{"formula": "clean (111) surface of copper", "case": "reaction [C4H9S]* + Ta(NtBu)(NMe2)3 → NMe2* + [C4H9S]Ta(NtBu)(NMe2)2* (Ta(NtBu)(NMe2)3 = (tert-butylimido)tris(dimethylamido)tantalum) at a full inhibitor layer of butanethiol (bound by BuSH → C4H9S* + ½ H2; 6.1 per nm²), less one molecule per cell,, 1.48 nm² cell", "xc": "optB88-vdW//r2SCAN+rVV10", "remark": "not checked against measurements; a product has no bond to the surface, and might desorb; a surface atom is drawn up, over an unknown barrier", "reaction energy before product desorption, relative to the separated reactants [eV]": 1.05, "overall reaction energy, separated reactants to separated products [eV]": 3.46}